Within DFT (r2SCAN), cubic rubidium sodium thallium fluoride (Rb₂NaTlF₆) (space group Fm3̄m) is found to have a density of 5.00 g/cm³, an energy above competing phases of -41 meV/atom and a cohesive energy of 3.67 eV/atom.